Calculated properties

## SiH4 adsorbed on Si-terminated tetragonal WSi2(112) precovered with 14.5 O per nm², 1.24 nm² cell
rev-vdW-DF2 results
remark: the surface itself rearranges; the layer has a lower arrangement that the search missed; may include a further rebuilding of the surface
d_min(H–Si), adsorbate H to surface Si: 1.86 Å
maximum Si-H bond length within the adsorbate: 1.53 Å

## amorphous In-Ga-Zn oxide (In:Ga:Zn = 4:1:1), O atom (bonded to 1 In and 3 Zn; 2.69 Å from the defect) at an O vacancy (charge +2; the missing O was bonded to 3 In and 2 Zn; nearest metals In at 2.3 Å, Zn at 2.5 Å, In at 2.5 Å, Zn at 2.5 Å and In at 2.6 Å)
HSE06 on r2SCAN geometries results
remark: such values missed their lab check; a learned potential made the glass; includes a lasting rearrangement of the glass
¹⁷O quadrupole coupling C_Q (eQV_zz/h): 2.94 MHz

## β-PbF2(111), reaction Pb* + 2 F* + 2 HI(g) → Pb vacancy + PbI2(g) + 2 HF(g) at a top Pb atom (originally bonded to 7 F), 1.35 nm² cell
ωB97M-V//r2SCAN+rVV10 results
remark: r2SCAN+rVV10 missed its lab check on which materials etch; may include a rearrangement of the surface; the vacancy's form may be peculiar to r2SCAN+rVV10
energy change of the overall reaction per etched atom: 1.54 eV

## reaction MoH2Cp2(g) + 2 SiHCl3(g) + 3 H2(g) → MoSi2(s) + CpH(g) + 3/2 C2H4(g) + C2H2(g) + 6 HCl(g)
RPBE//rev-vdW-DF2 results
remark: this method missed its lab check, putting depositions too far uphill
reaction energy without zero-point or thermal corrections: 4.44 eV
free energy of reaction, ΔG_r, at 200 °C and a partial pressure of 1 bar for each gas: 1.81 eV
free energy of reaction, ΔG_r, at 300 °C and a partial pressure of 1 bar for each gas: 1.24 eV
free energy of reaction, ΔG_r, at 400 °C and a partial pressure of 1 bar for each gas: 0.68 eV

## gas-phase reaction MoBr4 + H2O2 → Mo(OOH)Br3 + HBr
r2SCAN-D4//ωB97X-D3(BJ) results
remark: the same calculation in ωB97M-V missed its lab check on transition metals' reaction enthalpies
ΔH_r(T = 298 K): -4.3 kJ/mol

## [Cu(C4H2O4)(H2O)2]- in aqueous media, T-shaped, singlet, ligand bound by 1 carboxyl O; ligand, in any protonation state: maleate
ωB97M-V/SMD//B3LYP-D4 with no outer waters results
Wiberg bond index between Cu and the carboxyl O of the ligand: 0.22
min. Cu–O(aqua) Wiberg bond order (WBO): 0.06
maximum Cu–OH₂ Wiberg bond index: 0.17

## Ru(0001) surface with a (2×2) overlayer of O in hcp hollows at 0.25 ML coverage, band of the bend of CH bonded to two C and Pt (the 6th highest in wavenumber of 7 such; 2 modes per cell) at the reacting site after the step Pt(MeCp)Me3 → Pt(MeCp)Me2* + Me*, supercell cross-section 1.0 nm²
r2SCAN+rVV10 results
remark: such values missed their lab check in r2SCAN+rVV10; the product may have lower forms
minimum harmonic wavenumber among the band's modes: 871 cm-1
ω_harm (highest mode of the band): 892 cm-1

## amorphous In-Ga oxide (In:Ga = 1:5), O atom (bonded to 3 Ga; 3.73 Å from the defect) at an O vacancy (charge +2; the missing O was bonded to 3 Ga; nearest metals Ga at 2.1 Å, Ga at 2.4 Å, Ga at 3.0 Å, Ga at 3.1 Å and Ga at 3.6 Å)
DFT-r2SCAN results
remark: such values missed their lab check; a learned potential made the glass; includes a lasting rearrangement of the glass
¹⁷O quadrupole coupling C_Q (eQV_zz/h): 5.01 MHz
quadrupole asymmetry parameter η: 0.18

## Cu (Fm-3m), kink in the step along [1-10] on the (110) surface, non-reconstructed (15 17 -3) vicinal model, 7.6 Å between kinks, 9.5 Å terraces
LDA on rescaled PBEsol geometries results
remark: the same calculation in r2SCAN+rVV10 missed its lab check; not converged with the slab's thickness or the k-mesh
average thermal kink spacing estimated at 25 °C for non-interacting kinks: 150 nm
average thermal kink spacing estimated at 200 °C for non-interacting kinks: 11 nm

## an extra Rh atom in amorphous GeSe, charge -1, Fermi level at mid-gap, mean over cells' lowest sites
PBEsol on r2SCAN geometries results
remark: not checked against measurements; a learned potential made the glass; charge or spin leaves the guest in some cells; an electronic state is unsure
dissolution energy relative to bulk Rh: -0.80 eV
solution energy relative to an isolated Rh atom: -7.48 eV

## freestanding HfO2 membrane with (111) faces and 6 cation layers, derived from the monoclinic P21/c polymorph, yttrium doping in the second cation plane, 2 Y in place of Hf plus 1 O vacancy per 49 Å², bare surfaces
one-shot HSE06 on r2SCAN+rVV10 orbitals and geometries results
remark: not checked against measurements
ΔE_sol (host + bixbyite Y2O3 → doped host + monoclinic HfO2): 0.103 eV per Y

## the reaction Si3H8* + Br* → SiH3SiH2SiH2* + HBr* on Sc/Si-terminated ScSi(010) (axes c < a < b)
harmonic transition-state theory on RPBE//rev-vdW-DF2 results
remark: no saddle, and the path may rise further
log10(k_f/s⁻¹) at 200 °C, per site at unit coverages: -16.2
log10(k_f/s⁻¹) at 300 °C, per site at unit coverages: -10.7
log10(k_f/s⁻¹) at 400 °C, per site at unit coverages: -6.8

## zircon-type HfSiO4, Al replacing Si complexed with Al replacing Si, charge -1, spin 1/2, about Cs symmetry, nucleus: Hf with 8 O at 2.07 to 2.32 Å, 2.19 Å from the atom with the most spin
DD-PBE0 on HSE06 geometries results
remark: this charge is never the stable one
net spin within the atom's Voronoi cell: -0.011 electrons

## slab model of the antipolar orthorhombic Pbca Hf0.5Zr0.5O2 (011) surface (free-standing, 8 cation layers), orientation given in the axes of a 10.0 × 5.2 × 5.1 Å cell, Hf planes alternating with Zr planes, 3 H2O per surface, in-plane cell area 73 Å²
r2SCAN+rVV10 results
remark: not checked against measurements
energy above the monoclinic bulk (space group P21/c), with H2O referenced to the free molecule at 0 K: 217.9 meV per cation
total energy of the corresponding bulk phase relative to the bulk m-phase (P21/c): 21.6 meV per cation

## MgZnSe2 (P-4m2), Ge replacing Se, ordered alloy
DD-RSH-CAM results
zero-phonon line for electron capture in charge state +1: 2.25 eV
structural relaxation energy after a defect of charge +1 captures an electron: 0.64 eV
mean energy of the phonons coupled to electron capture by a center of charge +1: 22 meV
lower-bound estimate of the Huang–Rhys parameter S for electron trapping in charge state +1: 29.0
classical NMP barrier (e⁻ capture, initial charge state +1): 1.02 eV
PL band maximum ħω_max for radiative capture of a CBM electron in charge state +1: 1.61 eV

## freestanding 6-cation-layer (100) slab cleaved from bulk C2/m β-Ga2O3, hkl in the 12.2 × 3.0 × 5.8 Å setting, 2×1 supercell, unpassivated, 2 Mg-substituted Ga sites and 1 O vacancy per 35 Å² cell, dopants in the centre of the film
one-shot HSE06 on r2SCAN+rVV10 orbitals and geometries results
remark: not checked against measurements
solution energy (taking up rock-salt MgO and giving off β-Ga2O3): 0.891 eV per Mg

## (101) surface of α-cristobalite SiO2 with 4.9 Q³ silanols/nm², band of the bend of OH bonded to Si (mixed with the Si-O stretch of OH bonded to Si; motion of the slab's own bonds; 2 modes per cell) at the reacting site before the step O-H* + SiMe3(NC4H8) → O-SiMe2(NC4H8)* + CH4, supercell cross-section 1.6 nm²
rev-vdW-DF2 results
remark: such values missed their lab check in r2SCAN+rVV10
intensity-weighted mean harmonic frequency: 976 cm-1

## diamond cubic Si, Zn substitutional complexed with a Ge substitutional, total magnetic moment 1 μB for q = -1 and 0 μB for q = -2
DD-r2SCAN results
remark: such values missed their lab check
emission bandwidth at 0 K for electron capture by a center of charge -1: 0.16 eV

## HfO2 on Si(001) with an interfacial SiO2 layer, Hf atom (bonded to 5 O at 1.96 to 2.82 Å and 1 Si at 3.02 Å; 1.9 Å from the defect's centre; 0.6 Å into the amorphous SiO2 from the SiO2/HfO2 interface nearest the channel's upper face) at an O vacancy (charge 0; 0.1 Å into the amorphous SiO2 from the SiO2/HfO2 interface nearest the channel's upper face) in a stack
DFT-HSE06 results
remark: one small model of the interface
q_Hf (IAO, ground state): 1.54 e

## bixbyite In2O3 (Ia-3), Zn on In's site, on the In site with 6 O neighbours at a mean 2.19 Å, net spin 1 μB at charge 0 and 0 μB at charge -1, in a metastable form at charge 0
HISS results
remark: the same atoms are lower as another defect; such values missed their lab check
E_em for electron capture at q = 0 (vertical, if radiative): 0.79 eV
vertical defect-to-conduction-band transition energy, initial charge -1: 3.26 eV

## hexagonal La2O3 (P-3m1), N on O's site next to Zr on La's site, in its lowest form at each charge
DFT-r2SCAN results
remark: not checked against measurements
relaxation volume in charge state 0: -3.8 Å³
biaxial strain coefficient of the formation energy, (001) plane, tensile strain positive, charge state q = 0: 77 meV/%
strain coefficient of the formation energy for uniaxial stress along [100], tension positive, charge state q = 0: 15 meV/%

## the reaction SiHF* → SiF* + H* on Co/Si-terminated CoSi2(110)
rev-vdW-DF2 results
remark: not checked against measurements
ΔE_rxn (species adsorbed separately): -0.45 eV

## EtSH adsorbed on diamond(111), with one H on each top C atom, undissociated, 1.14 molecules/nm²
r2SCAN+rVV10 results
net Bader charge of the adsorbate: -0.02 e
E_vac(after adsorption) − E_vac(before adsorption): 0.23 eV

## amorphous Ga-Zn oxide (Ga:Zn = 1:5), Zn atom (bonded to 4 O; 2.53 Å from the defect) at interstitial H (charge -1; as a hydroxyl; nearest metals Zn at 2.4 Å, Zn at 2.5 Å, Zn at 2.6 Å, Zn at 2.6 Å and Zn at 2.8 Å)
DFT-r2SCAN results
remark: such values missed their lab check; a learned potential made the glass; it may ionize in a larger cell; metals trap two of the electrons, and in HSE06 such forms are almost never as stable as charge +1; includes a lasting rearrangement of the glass
⁶⁷Zn quadrupole coupling C_Q (eQV_zz/h): 26.1 MHz
quadrupole asymmetry parameter η: 0.32